- in-plane diffusion of In in the Σ3 (112)/[1-10] symmetric tilt GB of BCC Mo: PBEsol (remark: the same calculation in r2SCAN missed its lab check) E_segr vs the solute in its ground-state site in bulk Mo (<0 = bound) -0.20 eV
- S diffusion along the coincidence interface of Mo(110) with Ti-terminated TiN(111), matched at 14:13 surface cells, rotated by 0.8°, TiN strained by 0.2% and -2.7%: PBEsol (remark: the same calculation in r2SCAN missed its lab check; an idealized interface) E_segr vs the solute in its ground-state site in bulk Mo (<0 = bound) -1.18 eV